Calculated properties

| Crystal | Symmetry | Case | Method | Remark | Result |
|---|---|---|---|---|---|
| titanium silicon carbide (Ti3SiC2) | #194 | interstitial Cu diffusion | PBEsol on r²SCAN geometries | not checked against measurements | in-plane migration barrier, (001) plane 0.44 eV; upper bound on the barrier to 3D long-range migration, Em 6.73 eV; dissolution energy of Cu at the rate-limiting saddle point (reference: bulk copper) 1.17 eV |
| HfZrO4 | Pc | Pd migration by the interstitial mechanism, an ordered alloy, path: the lowest for long-range travel along one line, charge +2 | hybrid DFT (HSE06) | not checked against measurements | migration barrier 2.10 eV |
| diffusion of the Ni vacancy along the coincidence interface of Si-terminated NiSi2(111) with Ti-terminated TiN(111) | - | surface cell ratio 7:12, misorientation 10.9°, ε1 = -2.8% and ε2 = -2.8% in TiN | DFT (PBEsol) | the same calculation in r2SCAN missed its lab check; an idealized interface | migration energy along [-101] 1.44 eV; migration energy along [1-21] 1.44 eV; migration barrier along the easiest direction, referenced to bulk -0.71 eV; migration barrier in the easiest direction minus the bulk's, plus the segregation energy -1.08 eV |
| tantalum disilicide (TaSi2) | #180 | interstitial Li diffusion | RPBE on r²SCAN geometries | not checked against measurements | migration energy along [100] 1.21 eV; migration energy for three-dimensional diffusion 1.54 eV; dissolution energy of Li at the rate-limiting saddle point (reference: bulk lithium) 3.88 eV |
| TaN | P-6m2 | Mo migration by the interstitial mechanism | PBEsol on r²SCAN geometries | not checked against measurements; a lower, disordered structure isn't counted; a lower path may be missing | in-plane migration barrier, (001) plane 2.05 eV; dissolution energy of Mo at the rate-limiting saddle point (reference: bulk molybdenum) 15.44 eV |
| hafnium (Hf) | #194 | interstitial Cu diffusion | RPBE on r²SCAN geometries | not checked against measurements; a lower path may be missing; activation energies built on it missed their lab check | migration energy along [001] 0.50 eV; upper bound on the barrier to 3D long-range migration, Em 0.50 eV |
| pentatungsten trisilicide (W5Si3) | #140 | V_Si center | DFT (PBEsol) | the same calculation in r2SCAN missed its lab check on diffusion in compounds; a lower path may exist | migration barrier perpendicular to the c axis 5.74 eV; sum of defect formation energy and basal-plane migration barrier, stoichiometric crystal at 300 °C 6.63 eV |
| HfAl | Cmcm | Hf vacancy | DFT (r2SCAN) | this method missed its lab check on diffusion in compounds; uses lower magnetic states in which it wasn't relaxed | migration barrier along the a axis 1.82 eV; sum of defect formation energy and migration barrier along a, stoichiometric crystal at 300 °C 4.84 eV; c-axis migration barrier 1.82 eV; Q∥c (formation plus migration), stoichiometric crystal at 300 °C 4.84 eV |
| Ru2Si | #62 | Ru_i center | RPBE | the same calculation in r2SCAN missed its lab check on diffusion in compounds; its lowest form is Ru on Si's site plus Si interstitial; a lower path may exist | migration barrier along the a axis 1.18 eV; sum of defect formation energy and migration barrier along a, stoichiometric crystal at 300 °C 4.48 eV; migration energy along a, referenced to the lowest-energy metastable state on the migration path 0.52 eV; transition-state energy for migration along the a axis, referenced to the unreconstructed defect 0.52 eV |
| single Cu vacancy on CuAl(20-1) (C2/m phase, Al/Cu termination) | - | most favorable surface distortion found within the unreconstructed surface's cell, bulk β = 125° | RPBE | the same calculation in r2SCAN missed its lab check on pure metals' adatoms; this form of the face wouldn't be stable in equilibrium | migration energy along [0-10] 0.65 eV |
| ditungsten carbide (W2C) | #162 | migration of the W vacancy, native-atom diffusion, not impurity diffusion | PBEsol on r²SCAN geometries | not checked against measurements; activation energies built on it missed their lab check | migration energy along [001] 2.75 eV; upper bound on the barrier to 3D long-range migration, Em 3.03 eV |
| La-site vacancy at the Si-terminated surface of the ThSi2-type LaSi2(112) slab | - | most stable termination, unreconstructed | DFT (r2SCAN) | this method missed its lab check on pure metals' adatoms; a lower path may exist; this ideal face wouldn't be stable in equilibrium | migration energy barrier transverse to [-110] 1.81 eV; activation energy for diffusion perpendicular to [-110] (formation + migration), stoichiometric crystal at 300 °C 2.28 eV |
| C54-titanium disilicide | - | interstitial F diffusion, path: the lowest for long-range travel along one line | DFT (PBEsol) | not checked against measurements | migration barrier 0.23 eV |
| C | Fd-3m | Ag migration by the interstitial mechanism, path: the lowest for long-range travel, charge +1 | DFT (PBEsol) | - | migration barrier 3.93 eV |
| zinc telluride (ZnTe) | - | interstitial H diffusion, path: the lowest for long-range travel, charge +1 | DFT (r2SCAN) | not checked against measurements | migration barrier 0.46 eV |
| diffusion of the Al self-interstitial along the Σ5 (210)[001] symmetric tilt grain boundary in L12 Al3Sc | - | - | DFT (PBEsol) | not checked against measurements | migration energy along [001] 0.29 eV; migration energy along [1-20] 1.47 eV; migration barrier along the easiest direction, referenced to bulk 0.25 eV; migration barrier in the easiest direction minus the bulk's, plus the segregation energy -2.68 eV |
| cobalt disilicide (CoSi2) | #225 | interstitial Ru diffusion | optB86b-vdW on r²SCAN geometries | not checked against measurements | migration energy for three-dimensional diffusion 2.56 eV; dissolution energy of Ru at the rate-limiting saddle point (reference: bulk ruthenium) 2.24 eV |
| diffusion of the Al self-interstitial along the Σ7 (321)[-111] symmetric tilt grain boundary in CsCl-type RuAl | - | - | DFT (r2SCAN) | not checked against measurements | migration energy along [-111] 1.04 eV |
| diffusion of the Sc vacancy along the coincidence interface of Al3Sc(111) with Ti-terminated TiN(111) | - | surface cell ratio 1:4, misorientation 0°, ε1 = -3.4% and ε2 = -3.4% in TiN | RPBE | the same calculation in r2SCAN missed its lab check; an idealized interface | migration energy along [10-1] 2.11 eV; migration energy along [-12-1] 2.11 eV; migration barrier along the easiest direction, referenced to bulk -1.12 eV; migration barrier in the easiest direction minus the bulk's, plus the segregation energy -0.98 eV |
| diffusion of the As interstitial or interstitialcy along the Σ7 (321)[-111] symmetric tilt grain boundary in diamond-cubic Si | - | charge state q = 0 | DD-PBE0 | not checked against measurements | migration energy along [-111] 2.12 eV; migration energy along [1-45] 2.12 eV; migration barrier along the easiest direction, referenced to bulk 1.91 eV; migration barrier in the easiest direction minus the bulk's, plus the segregation energy -1.29 eV |
| Rh_ad on Rh/Si-terminated B20-RhSi(100) | - | most stable termination, unreconstructed | DFT (r2SCAN) | this method missed its lab check on pure metals' adatoms; a lower path may exist | fast-axis migration energy (faster of two orthogonal surface axes) 1.10 eV; activation energy of diffusion, formation plus migration (along the faster of two perpendicular surface axes, stoichiometric crystal at 300 °C) 2.24 eV; activation barrier for surface hopping along the slower of two axes at right angles 1.62 eV; activation energy of diffusion, formation plus migration (along the slower of two perpendicular surface axes, stoichiometric crystal at 300 °C) 2.77 eV; migration barrier counted from the lowest metastable state on its path (along the slower of two perpendicular surface axes) 1.54 eV |
| alpha-quartz silica | - | interstitial P diffusion, path: the lowest for long-range travel along one line, charge -1 | hybrid DFT (HSE06) | not checked against measurements | migration barrier 1.49 eV |
| pentatitanium trisilicide (Ti5Si3) | #193 | W diffusion by exchange with a vacancy, substitutional on the Ti site, paired with V_Ti | DFT (r2SCAN) | not checked against measurements; activation energies built on it missed their lab check | migration energy along [001] 3.20 eV; upper bound on the barrier to 3D long-range migration, Em 4.58 eV; peak energy of the highest impurity–vacancy exchange step, measured from the most strongly bound impurity–vacancy pair 3.15 eV |
| monoclinic gallium oxide | - | interstitial Ni diffusion, path: the lowest for long-range travel along one line, charge +1 | hybrid DFT (HSE06) | not checked against measurements | migration barrier 0.09 eV |
| calcium fluoride (CaF2) | #225 | interstitial Na diffusion, path: the lowest for long-range travel, charge +1 | DFT (PBEsol) | not checked against measurements | migration barrier 2.40 eV; migration volume (positive if pressure raises the barrier) 9.7 Å³; biaxial strain sensitivity of the activation energy for migration, (001) plane, tension positive, signed minimum over orientations -80 meV/%; rate of change of the diffusion barrier with equibiaxial tensile strain in the (001) plane, highest value over orientations -73 meV/%; lowest (signed) strain coefficient of the migration energy among orientations, under uniaxial tension along [110] -54 meV/%; max. dE_m/dε over orientations (uniaxial stress ∥ [110], tensile ε > 0) 16 meV/% |
| WC | P-6m2 | Si migration by the interstitial mechanism | RPBE on r²SCAN geometries | not checked against measurements | in-plane migration barrier, (001) plane 2.51 eV; upper bound on the barrier to 3D long-range migration, Em 5.56 eV; dissolution energy of Si at the rate-limiting saddle point (reference: bulk silicon) 8.08 eV |
| molybdenum phosphide (MoP) | #187 | Cu diffusion by exchange with a vacancy, substitutional on the P site, paired with V_P | RPBE on r²SCAN geometries | not checked against measurements; activation energies built on it missed their lab check | in-plane migration barrier, (001) plane 1.79 eV; upper bound on the barrier to 3D long-range migration, Em 4.01 eV; peak energy of the highest impurity–vacancy exchange step, measured from the most strongly bound impurity–vacancy pair 1.11 eV |
| diffusion of the pair of substitutional S and a vacancy on Ni sites along the Σ3 (111)[1-10] symmetric tilt grain boundary in CsCl-type NiAl | - | - | DFT (PBEsol) | not checked against measurements; a lower path may exist | migration energy along [1-10] 2.18 eV; migration energy along [11-2] 2.18 eV; migration barrier along the easiest direction, referenced to bulk -0.51 eV; migration barrier in the easiest direction minus the bulk's, plus the segregation energy -2.15 eV |
| dimolybdenum nitride (Mo2N) | #141 | interstitial Al diffusion | RPBE on r²SCAN geometries | not checked against measurements; the host's order may not be its lowest; the perfect host can distort, which makes this less sure; the ideal crystal is unstable in this method; a lower, rearranged form of the interstitial may be missing; a lower, disordered structure isn't counted | migration energy for three-dimensional diffusion 0.64 eV; dissolution energy of Al at the rate-limiting saddle point (reference: bulk aluminum) 5.29 eV; energy of the true interstitial relative to the lowest-energy configuration, in which it occupies a host site 0.00 eV; activation energy for migration as a true interstitial, with no stop on a host atom's site 0.64 eV |
| the Zr adatom on Al-terminated D023 Al3Zr(110) | - | ideal cut, lowest-energy termination | DFT (PBEsol) | the same calculation in r2SCAN missed its lab check on pure metals' adatoms; its lowest form is Zr on Al's site plus Al adatom; a lower path may exist | migration energy barrier transverse to [-110] 1.44 eV; activation energy for diffusion perpendicular to [-110] (formation + migration), stoichiometric crystal at 300 °C 2.99 eV; Em across [-110] (from the lowest metastable state on the path) 1.22 eV |
| copper dialuminide (CuAl2) | #140 | Mo diffusion by exchange with a vacancy, substitutional on the Al site, paired with V_Al | DFT (r2SCAN) | not checked against measurements; activation energies built on it missed their lab check | in-plane migration barrier, (110) plane 1.46 eV; upper bound on the barrier to 3D long-range migration, Em 2.77 eV; peak energy of the highest impurity–vacancy exchange step, measured from the most strongly bound impurity–vacancy pair 1.46 eV |
| copper (Cu) | - | migration of the Cu vacancy, path: a nearest-neighbour hop | DFT (PBEsol) | - | migration barrier 0.81 eV |